Simulation summary

B2GP-PLYP-D3(BJ)//ωB97X-D3(BJ) predicts that dissociative ionisation of gas-phase C2F4 by electron impact, giving CF2⁺, neutral CF2 and 2 outgoing electrons (parent molecule: tetrafluoroethylene) (remark: this method's mean absolute error is over its lab check's limit) has a 0 K thermochemical limit for the reaction of 14.23 eV.
LAK with a full core hole on r²SCAN geometries gives an O atom (neighbours Ga at 1.78 Å (which has 4 O), Zn at 2.02 Å (4 O), In at 2.18 Å (5 O); 2.22 Å from the defect) at an O vacancy (charge +2; the missing O was bonded to 2 In and 1 Ga; nearest metals In at 2.5 Å, In at 2.6 Å, Ga at 2.6 Å, Ga at 3.2 Å and Zn at 3.2 Å) in InGaZnO4 quenched into the amorphous state at 3 K ps⁻¹ (1 eV broadening applied, energy calibrant: measured ZnO peak) (remark: not checked against measurements; a learned potential made the glass) an O K-edge absorption cross section at the 1st of 3 peaks of 0.81 Mb, a cross section at the 2nd of 3 maxima in the O K-edge NEXAFS of 0.74 Mb and an O K-edge absorption cross section at the 3rd of 3 peaks of 0.76 Mb.
r²SCAN+rVV10 predicts that a parallel bilayer of InSe with its upper layer shifted 5/12 of the cell's long diagonal from AbbA AbbA stacking (under a vertical pressure of 1 GPa, sites lettered from the bottom, anions in capitals, AbbA BccB is at 1/3) (remark: not checked against measurements) has an energy (enthalpy) relative to AbbA BccB stacking of 16.87 meV per unit cell, an interlayer gap Δz between the interfacial atomic planes of 3.013 Å and an electrostatic potential offset between vacuum plateaus (top minus bottom) of -1.5 mV.
GGA-PBEsol predicts that layered hexagonal (held flat) AlN with Zn on 16.7% of the cation sites and Hf on 16.7% of the cation sites (stress-free, one quasi-random Al32Zn8Hf8N48 cell) (remark: not checked against measurements) has an a of 3.393 Å and a lattice constant c of 4.331 Å.
rev-vdW-DF2 gives CH3NHCH2 on Ru(10-11) a closest C(ads)–Ru(surf) contact of 2.17 Å, a closest H(ads)–Ru(surf) contact of 2.01 Å, a closest N(ads)–Ru(surf) contact of 2.14 Å, a longest C–H bond in the adsorbed species of 1.15 Å, a r(C–N) within the adsorbate of 1.48 Å and a r(N–H) within the adsorbate of 1.03 Å.
r²SCAN+rVV10 gives wurtzite AlN with Gd on 8.33% of the cation sites ((0001) film at -3% biaxial strain, one quasi-random Al44Gd4N48 cell) a mean Bader net atomic charge on aluminum of 2.50 e, a mean Bader net atomic charge on gadolinium of 1.84 e and a mean Bader net atomic charge on nitrogen of -2.44 e.
scalar-relativistic r²SCAN gives a homonuclear pair of neutral sodium atoms in isolation (unrestricted formalism, lowest electronic state obtained) a mean-square total spin ⟨S²⟩ at a distance of 0.35 Å of 2.03, a mean-square total spin ⟨S²⟩ at a distance of 0.4 Å of 2.03, a mean-square total spin ⟨S²⟩ at a distance of 0.45 Å of 2.03, a mean-square total spin ⟨S²⟩ at a distance of 0.5 Å of 2.02, a mean-square total spin ⟨S²⟩ at a distance of 0.6 Å of 2.01 and a mean-square total spin ⟨S²⟩ at a distance of 0.7 Å of 2.03.
rev-vdW-DF2//r²SCAN+rVV10 gives the reaction HCl(g) → HCl(surface, split or whole) on initially adsorbate-free monoclinic HfO2(-111) after uptake of 1.5 HCl per nm² (periodic surface cell, 1.31 nm² in area) (remark: not checked against measurements) a mean ΔE_rxn from zero up to this coverage of -1.90 eV and an interval-averaged reaction energy (coverage from 0.8/nm² to the current coverage) of -1.89 eV.
harmonic transition-state theory on RPBE//rev-vdW-DF2 gives amidine formation on Ni(111) via Me-amd(ad) + HCOOH(ad) → HMe-amd(ad) + HCOO(ad) (HMe-amd: N,N'-dimethylacetamidine, Me-amd: N,N'-dimethylacetamidinate) a log10 k_fwd (s⁻¹ per site, unit coverages) at 200 °C of 4.1, a log10 k_fwd (s⁻¹ per site, unit coverages) at 300 °C of 5.4, a log10 k_fwd (s⁻¹ per site, unit coverages) at 400 °C of 6.3 and a log10 of the reverse rate coefficient in s⁻¹ per surface site at 300 °C, for unit coverages of the reacting species of 7.3.
r²SCAN predicts that the point defect Zn_{i} in LiNbO3-type LiTaO3 (remark: a lower state may be missing; the guest may have taken a host atom's site) has a no. of unpaired electrons for defect charge +2 of 0.0.
HSE gives In on Zn's site next to a vacancy of Zn in wurtzite ZnO [P63mc] (charge 0, spin 1/2, about C1 symmetry, nucleus: Zn with 4 O at 1.92 to 2.01 Å, 2.01 Å from the atom with the most spin) (remark: the isotropic part lacks core polarization) an isotropic hyperfine coupling constant of ⁶⁷Zn of -17.3 MHz and an axial component (A∥ − A_iso)/2 of the ⁶⁷Zn hyperfine tensor of 2.14 MHz.
ωB97M-V//r²SCAN+rVV10 gives HNEtMe adsorbed on bare Ge(100), with buckled dimers (p(2×2)) (coverage 0.78 per nm², intact) (remark: the same calculation in r2SCAN+rVV10 missed its lab check) a ΔE_ads (negative means binding) of -1.77 eV.
r²SCAN-D4//rev-vdW-DF2 predicts that solid Rh(C5H6ClO2)3 (C5H6ClO2 has SMILES CC(=O)C(Cl)=C(C)[O-]) (molecular crystal, space group C2/c, 2 formula units per primitive cell, hypothetical packing copied from the Fe analogue) (remark: the same calculation in rev-vdW-DF2 missed its lab check on differences between like compounds) has an E_sub (no ZPE or thermal corrections) of 132.9 kJ/mol, an enthalpy of sublimation at 298 K, estimated as the static sublimation energy minus 2RT of 128.0 kJ/mol and a D4 London dispersion contribution to the sublimation energy (no vibrations) of 93.4 kJ/mol.
r²SCAN+rVV10 predicts that initially clean MgO(100) with 11.4 adsorbed HCl molecules per nm² (periodic surface cell, 1.41 nm² in area) (remark: a rebuilt layer, which a real surface needn't reach; from a provisional projection) has an initial-state average ICOHP of the back bonds to O left unbroken, for surface Mg that gains 1 added Cl neighbours of -1.37 eV and a mean ICOHP of the intact Mg–O back bonds after modification, for surface Mg bonded to 1 added Cl of -1.30 eV.
LAK on r²SCAN geometries predicts that an In atom (with a share of the trapped electrons; neighbours O at 2.09, 2.10, 2.14 and 2.19 Å; nearest metal In at 2.95 Å; 3.92 Å from the defect) at interstitial H (charge -1; as a hydroxyl; nearest metals In at 2.6 Å, In at 2.6 Å, Zn at 2.7 Å, In at 2.7 Å and In at 2.9 Å) in amorphous In-Zn oxide (In:Zn = 1:1) (remark: such values missed their lab check, which had only other elements; a learned potential made the glass; it may ionize in a larger cell; metals trap two of the electrons, and in HSE06 such forms are almost never as stable as charge +1) has a ¹¹⁵In NQCC (C_Q) of 258 MHz and an EFG tensor asymmetry of 0.77.
B2GP-PLYP-D3(BJ)//ωB97X-D3(BJ) gives the gas-phase dissociation WOF4(NHMe2) → WOF3(NHMe2) + F (remark: not checked against measurements) a bond dissociation energy at 0 K of 5.02 eV.